Rh<sub>3</sub>Ru<sub>3</sub>Na<sub>2</sub>P<sub>5</sub> (No. 119) was studied in r2SCAN+rVV10, where its mass per unit volume equals 6.94 g/cc, its E<sub>coh</sub> per atom equals 5.14 eV atom⁻¹ and its electronic DOS g(E<sub>F</sub>) equals 0.316 per eV per atom.
TlVO<sub>3</sub>·H<sub>2</sub>O (No. 4) was studied in r2SCAN, where its mass per unit volume equals 4.71 g/cc and its E<sub>coh</sub> per atom equals 4.53 eV atom⁻¹.